DFT results

We ran r²SCAN on Ba2AgAu3Al4 (P-4m2) and found that its formation enthalpy is -0.5 eV per atom.